First-principles data

Nb-doped Σ3 (112)[1-10] symmetric tilt grain boundary of fcc Ir, substituted for Ir where the boundary is most open, one solute atom per 0.72 nm² of grain boundary by r2SCAN (remark: this method missed its lab check) -> ΔE_seg (bulk Ir substitutional reference, negative = exothermic segregation) 0.15 eV